First-principles data

Q: What does HSE12s give for Sr4PbSeI2 (P2/m, monoclinic)?
A: The calculated energy band gap is 0.24 eV.

Task: estimate the evGW@r2SCAN result for C4H16Cl6N2Pt (Immm) (-2.4% uniaxial strain along [100]).
Answer: calculated minimum direct band gap 5.799 eV

Task: estimate the OFR2 result for Zr2Sn (I4/mcm, tetragonal).
Answer: V/N 22.5 Å3/atom

Q: What does DFT (PBEsol) give for TiVPd10 (C2/m, monoclinic)?
A: The V/N is 14.4 Å3/atom.

Task: estimate the EAM (force field) result for Ta2Ni3 (P4/nmm, tetragonal) ((001) in-plane biaxial strain of +1%, no out-of-plane cell relaxation) (remark: doubtful: it relaxed to a cell whose proportions differ from the given one's by over 8%).
Answer: energy relative to the unstrained structure 2.212 meV per atom and mean in-plane stress σ_∥ (positive = tensile) 2.632 GPa

Task: estimate the DFT (LDA) result for Hg2SnSTeSe (Cmcm).
Answer: density of states within about 0.4 eV of the Fermi energy 0.359 states/eV per atom

Q: What does DFT (r2SCAN) give for BaAuGa (Pnma, orthorhombic)?
A: The density of states within about 0.4 eV of the Fermi energy is 0.486 states/eV per atom.

Q: What does WC give for ZrNi2 (Fd-3m)?
A: The density of states within about 0.2 eV of the Fermi energy is 1.051 states/eV per atom.

Q: What does PET-OMAD-S (machine-learned potential) give for Na3TaSe4 (I-42m, tetragonal)?
A: The G_VRH is 2.06 GPa, the VRH-averaged elastic modulus E is 5.96 GPa, the stiffness matrix element C11 is 22.33 GPa, the stiffness matrix element C12 is 18.78 GPa, the stiffness matrix element C13 is 18.23 GPa and the stiffness matrix element C33 is 22.39 GPa.

Q: What does hybrid DFT (HSE06) give for Ba2YAgO4 (P4/mmm, tetragonal) (under 5 GPa pressure)?
A: The ΔV/V is -5.428 %.

Q: What does evGW@r2SCAN give for MgZnHfO4 (Imma, orthorhombic)?
A: The calculated energy band gap is 6.22 eV.

Q: What does BEEF-vdW give for SrTeSe2 (P4mm, tetragonal) (remark: doubtful: the k-mesh, or the interpolation on it, may be too coarse)?
A: The density of states within about 0.2 eV of the Fermi energy is 0.029 states/eV per atom.

Q: What does PET-OMat-S (machine-learned potential) give for FeNi9Cu2 (P4/mmm, tetragonal)?
A: The E_f is -0.01 eV per atom.

Task: estimate the DFT (PBEsol) result for W5Mo7 (P2/m, monoclinic) (-1% (001) biaxial strain) (remark: doubtful).
Answer: density of states within about 0.4 eV of the Fermi energy 0.557 states/eV per atom

Task: estimate the rVV10 result for NiO2 (nickel dioxide) (Fm-3m, cubic).
Answer: E_f -0.44 eV per atom

Q: What does WC give for Na5CuN2 (I4/mmm, tetragonal) ([001] axis strained uniaxially by +0.5%)?
A: The V/N is 23.1 Å3/atom.

Task: estimate the GW (G₀W₀@r2SCAN) result for C10HgMn2O10 (P-1, triclinic) (+4.5% (010) biaxial strain).
Answer: calculated energy band gap 4.54 eV

Q: What does r2SCAN+SOC give for beta-TaNO (P21/c) (at 10 GPa) (remark: doubtful)?
A: The directional harmonic mean hole mass ⟨1/m_h*⟩⁻¹ is 1.246 mₑ.

Q: What does AM05 give for Ta2Al3Ti2 (R-3m)?
A: The density of states within about 0.2 eV of the Fermi energy is 0.895 states/eV per atom.

Task: estimate the HSE06+D3(BJ) result for C10H6O6 (C2/c, monoclinic) (under 1 GPa pressure).
Answer: calculated minimum direct band gap 3.195 eV

Q: What does DFT (r2SCAN) give for SnGe3Si6 (Imm2, orthorhombic)?
A: The a is 3.964 Å, the b is 3.965 Å, the lattice parameter c is 28.12 Å, the crystal density is 3.795 g/cm3 and the average distance from each atom to its closest neighbor is 2.409 Å.

Q: What does DFT (PBEsol) give for Pd6Ni (C2/m, monoclinic) (remark: without LO-TO splitting)?
A: The highest Γ-point phonon frequency is 223 cm-1.

Task: estimate the PET-OMat-S (machine-learned potential) result for MgAu2Ga (P63/mmc, hexagonal) (+0.5% (11-20) biaxial strain).
Answer: energy relative to the unstrained structure 0.377 meV per atom and mean in-plane stress σ_∥ (positive = tensile) 0.655 GPa

Q: What does DFT (PBEsol) give for RbCr5S8 (C2/m, monoclinic) ((001) in-plane biaxial strain of +1.5%, no out-of-plane cell relaxation)?
A: The net spin moment is 1.07 μB/atom.